{"compound": "(Sr, Ge)-codoped w-AlN with Sr on 4.17% and Ge on 4.17% of cation sites", "system": "zero external stress, random alloy modelled by one Al44Sr2Ge2N48 SQS", "method": "PBEsol", "remark": "not checked against measurements", "a-axis lattice constant [Å]": 3.147, "unit-cell dimension along the c axis [Å]": 5.038}
{"compound": "gas-phase dissociative electron attachment e⁻ + Mo(NtBu)2H2 → Mo(NtBu)2H⁻ + H", "method": "B2GP-PLYP-D3(BJ)//ωB97X-D3(BJ)", "remark": "not checked against measurements; a ground state's spin is unsure", "thermochemical reaction threshold ΔE(0 K) [eV]": 2.12}
{"compound": "silicon carbide", "space_group": "P6_3mc", "system": "interstitial lithium atom at a (0001) single Shockley fault (1SSF) with (4,2) stacking, polytype 6H, Zhdanov numbers along the outward normal of the Si face, net charge +1", "method": "HSE06 on r2SCAN geometries", "remark": "not checked against measurements", "ΔE_seg (most stable site in or adjacent to the polar fault vs. the side where the guest is lower in energy, < 0 if bound) [eV]": 0.000}
{"compound": "amorphous Ta2O5 with 4.7 OH/nm²", "system": "reaction Ru(tmm)(CO)3 → Ru(tmm)(CO)2* + CO (Ru(tmm)(CO)3 = tricarbonyl(trimethylenemethane)ruthenium), 10 Pa gas pressure, 1.27 nm² cell", "method": "transition-state theory on HSE06-D3(BJ)//r2SCAN+rVV10", "remark": "r2SCAN+rVV10 missed its lab check on sticking probabilities; one patch of a glass that a learned potential made; the slab has a lower form", "log10 of the net turnover frequency in s⁻¹ at 150 °C, neglecting competing reactions": -9.2, "log10 of the net turnover frequency in s⁻¹ at 250 °C, neglecting competing reactions": -7.6, "log10 of the net turnover frequency in s⁻¹ at 350 °C, neglecting competing reactions": -6.5, "log10 of the net turnover frequency in s⁻¹ at 450 °C, neglecting competing reactions": -5.7}
{"compound": "Si(100)-(2×1) with H-Si-Si-H surface dimers (one H per dimer atom)", "system": "H2 adsorbed, slab cell with a surface area of 1.18 nm²", "method": "transition-state theory on HSE06-D3(BJ)//r2SCAN+rVV10", "remark": "not checked against measurements", "decadic logarithm of the molecular desorption rate constant in s⁻¹ at 150 °C": 12.5, "decadic logarithm of the molecular desorption rate constant in s⁻¹ at 250 °C": 12.5, "decadic logarithm of the molecular desorption rate constant in s⁻¹ at 350 °C": 12.4, "decadic logarithm of the molecular desorption rate constant in s⁻¹ at 450 °C": 12.4}
{"compound": "substitutional defect (CH)_S in an unsupported 2H-MoS2 monolayer", "method": "r2SCAN+rVV10", "remark": "such values missed their lab check", "(0/-1) CTL above the VBM [eV]": 0.46, "(0/-1) CTL below the CBM [eV]": 1.31, "(0/-1) charge transition level relative to the vacuum level [eV]": -5.70}
{"compound": "free pair of neutral carbon and argon atoms", "system": "lowest-lying state found, classical elastic scattering, repulsive part of the interaction, vs. relative kinetic energy", "method": "scalar-relativistic MP2", "remark": "not checked against measurements", "momentum transfer cross-section σ_mt at a collision energy of 100 eV [Å²]": 2.07, "momentum transfer cross-section σ_mt at a collision energy of 300 eV [Å²]": 1.11, "momentum transfer cross-section σ_mt at a collision energy of 1000 eV [Å²]": 0.440, "momentum transfer cross-section σ_mt at a collision energy of 3000 eV [Å²]": 0.168}
{"compound": "gas-phase dissociative ionization e⁻ + Ru(allyl)I(CO)2 → RuI(CO)2⁺ + allyl + 2 e⁻", "method": "PBE0-D3(BJ)//ωB97X-D3(BJ)", "remark": "not checked against measurements", "thermochemical reaction threshold ΔE(0 K) [eV]": 10.78}
{"compound": "PCl3 adsorbed on bare Ge(100), with buckled dimers (p(2×2))", "system": "coverage 0.78 per nm², intact", "method": "rev-vdW-DF2//r2SCAN+rVV10", "remark": "the same calculation in r2SCAN+rVV10 missed its lab check; at best metastable, as a reacted form is lower in r2SCAN+rVV10", "adsorption energy E_ads (negative = exothermic) [eV]": -0.72}
{"compound": "an adlayer of PF3 on Al/Co-terminated CoAl(110)", "system": "0.91 nm² cell", "method": "optB88-vdW//rev-vdW-DF2", "remark": "not checked against measurements", "coverage-averaged adsorption energy at 1.1/nm², per adsorbate, negative when stable [eV]": -1.90, "coverage-averaged adsorption energy at 2.2/nm², per adsorbate, negative when stable [eV]": -1.92, "coverage-averaged adsorption energy at 3.3/nm², per adsorbate, negative when stable [eV]": -1.93, "coverage-averaged adsorption energy at 4.4/nm², per adsorbate, negative when stable [eV]": -1.94, "coverage-averaged adsorption energy at 5.5/nm², per adsorbate, negative when stable [eV]": -1.60}
{"compound": "metallic rhodium", "space_group": "Fm-3m", "system": "tensile loading in the [110] direction, uniaxial stress state", "method": "r2SCAN", "min. phonon freq. (7.5% tensile strain, small-supercell q-points, excl. Γ acoustic modes, imaginary if < 0) [THz]": 1.62}
{"compound": "H3PO4 attack on a GeH2(SiH3)-SiH3 cluster representing SiGe with Ge–Si bond rupture in aqueous medium", "system": "adduct-free direct pathway, 1 M etchant, 3 added explicit waters", "method": "ωB97M-V/C-PCM//B3LYP-D4", "remark": "this method missed its lab check", "Gibbs energy change ΔG for forming the prereaction complex from the separated reactants at 25 °C [kJ mol⁻¹]": 37.5, "Gibbs free energy of the transition state (Ge–O formation, Ge–Si cleavage, 3 H transfers) relative to the separated reactants at 25 °C [kJ mol⁻¹]": 193.9, "Gibbs energy ΔG of the post-reactive complex relative to the reactants at infinite separation (25 °C) [kJ mol⁻¹]": 13.2}